crystal, symmetry, case, theory, remark, result
rhombohedral NaAgBr₂, R-3m, -, PBEsol, -, volume 24.4 Å³ per atom
tetragonal Mo₂Ge, I4/mmm, -, rVV10, -, formation energy 0.09 eV per atom
Ga7NAs6, R3m, -, PET-OMat-S (machine-learned potential), -, bulk modulus 62 GPa
cubic Ge₃P₄, Fd-3m, -, r2SCAN+rVV10, -, density of states within about 0.4 eV of the Fermi level 0.452 states/eV per atom
orthorhombic Rb₄AuBr₃, Cmmm, -, PBEsol, -, elastic Debye temperature 122.6 K
orthorhombic TaW₂MoSi₈, Cmmm, -, PBEsol, -, lowest optical phonon at the zone centre (negative if imaginary) 146.2 cm⁻¹; electron-phonon coupling constant λ 0.212; electrons' mean free path at 300 K 11.64 nm
rhombohedral AuIrS₂, R-3m, -, LDA, -, calculated band gap 0.93 eV
monoclinic CsC₂O₂, C2/m, -1.2% uniaxial strain along [010], N12-SX, -, calculated smallest direct gap 4.347 eV
hexagonal AgNi₂Cu₃, P6/mmm, -, AM05, -, formation energy 0.22 eV per atom
LaYHgZn, F-43m, -, PET-OMat-S (machine-learned potential), -, shear modulus (Hill average) 19.53 GPa; Young's modulus (Hill average) 51.84 GPa; elastic constant C11 67.77 GPa; elastic constant C12 40.96 GPa; elastic constant C44 25.14 GPa; Poisson's ratio (Hill average) 0.327
CoCuAl, I4mm, -, PBEsol, -, elastic constant C13 152.9 GPa; elastic constant C33 207.9 GPa; elastic constant C44 132.7 GPa; Drude plasma energy (mean over directions) 4.459 eV; Drude plasma energy (in the basal plane) 4.281 eV; Drude plasma energy (along c) 4.795 eV
cubic La₃AlC, Pm-3m, -, PBEsol, -, bulk modulus 60 GPa
Ga5PAs4, Imm2, -, PBEsol, -, electron effective mass 0.04 electron masses
tetragonal NaAgAl₂S₄, I-4, -, MACE-MPA-0+D3(BJ) (machine-learned potential), -, lowest optical phonon at the zone centre (negative if imaginary) 54.61 cm⁻¹
tetragonal Mg₂PbZnSe₄, I-42m, on the lattice of Mg2HgZnSe4, r2SCAN, -, lowest optical phonon at the zone centre (negative if imaginary) 29.15 cm⁻¹
orthorhombic SnCSi, Imm2, -, r2SCAN, -, density 5.130 g/cm³; mean distance to the nearest neighbour 2.149 Å; lattice constant a 3.516 Å; lattice constant b 3.694 Å; lattice constant c 15.83 Å; mean distance from the C site to its 4 nearest neighbours 2.159 Å
rhombohedral Nb₂Ni₃Co, R-3m, at 7.5 GPa, r2SCAN-L, -, volume 12.4 Å³ per atom
TiWSi2O8, Imm2, -, PBEsol, doubtful, bulk modulus 260 GPa
HfNiCuIn, F-43m, -2% biaxial strain in the (001) plane, PET-OMat-S (machine-learned potential), without LO-TO splitting, highest zone-center phonon 184 cm⁻¹
cubic LiAgZnIn, F-43m, -, r2SCAN+SOC, -, density of states within about 0.2 eV of the Fermi level 0.241 states/eV per atom; mean Fermi velocity 12.93 10⁵ m/s
monoclinic In₃AlAs₄, Pm, -, r2SCAN, -, calculated band gap 0.61 eV
MoMnFeAl, P4mm, +1.2% biaxial strain in the (100) plane, HSE06, -, lowest optical phonon at the zone centre (negative if imaginary) 170.9 cm⁻¹
orthorhombic VAl₂, Cmmm, -, HSE06, -, bulk modulus 134 GPa
orthorhombic CsAuCaTe₂, Cmme, -, HSE06, -, calculated band gap 2.64 eV